Simulation summary

Q: What does DFT-r2SCAN give for Ba2NiO6Os (111) (space group Fm-3m) (terminated by Ni over BaO3)?
A: The electron work function is 3.40 eV.

Task: estimate the DFT-r2SCAN result for Ag2GeMgS4 (120) (space group Pmn2_1) (terminated by AgS over Mg, S and S, from the bulk band edges).
Answer: electron affinity (EA) 4.17 eV

Q: What does DFT-r2SCAN give for vacancy-mediated Sb diffusion on the Si sublattice in 3C-CSi (q=0, unpaired electrons: 1)?
A: The energy barrier for three-dimensional migration is 4.64 eV and the maximum saddle-point energy of jumps in which the solute moves is 3.88 eV.

Q: What does r2SCAN with HSE06 band edges give for a substitutional O impurity at the N site (O_N) in GeMg2N4Sn (space group Pmn2_1) (site 2a at 0 0.67 0.64)?
A: The (+1/0) charge transition level above the VBM is 2.70 eV and the (+1/0) charge transition level below the CBM is 0.03 eV.